First-principles data

AgBiS2 (R-3m)
functional: r2SCAN+rVV10
distance between the nearest silver and sulfur atoms: 2.33 Å
distance between the nearest bismuth and sulfur atoms: 2.81 Å

Ba2SrAu3 (P-3m1)
functional: DFT-r2SCAN
distance between the nearest barium and gold atoms: 3.34 Å
distance between the nearest strontium and gold atoms: 3.36 Å

YPt7Ge2 (I4/mmm)
functional: DFT-r2SCAN
distance between the nearest platinum and germanium atoms: 2.50 Å
distance between the nearest yttrium and platinum atoms: 2.87 Å

CaMnB2O5 (P21/c)
functional: r2SCAN+U
distance between the nearest boron and oxygen atoms: 1.35 Å
distance between the nearest manganese and oxygen atoms: 2.14 Å
distance between the nearest calcium and oxygen atoms: 2.34 Å

La4GeSb2Se (P2/m)
functional: r2SCAN+rVV10
distance between the nearest lanthanum and germanium atoms: 3.09 Å
distance between the nearest lanthanum and selenium atoms: 3.14 Å
distance between the nearest lanthanum and antimony atoms: 3.21 Å

Y3Pd3Zn8 (Immm)
functional: DFT-r2SCAN
shortest Zn–Zn distance: 2.53 Å
distance between the nearest palladium and zinc atoms: 2.60 Å
distance between the nearest yttrium and zinc atoms: 2.98 Å

ZnPt(NH3)4(C2O4)2·4H2O (Immm)
functional: r2SCAN+rVV10
distance between the nearest hydrogen and oxygen atoms: 0.98 Å
distance between the nearest nitrogen and hydrogen atoms: 1.02 Å
distance between the nearest carbon and oxygen atoms: 1.24 Å
distance between the nearest zinc and oxygen atoms: 2.02 Å
distance between the nearest nitrogen and platinum atoms: 2.05 Å

TlAgF4 (Cmmm)
functional: DFT-r2SCAN
distance between the nearest thallium and fluorine atoms: 2.10 Å
distance between the nearest silver and fluorine atoms: 2.40 Å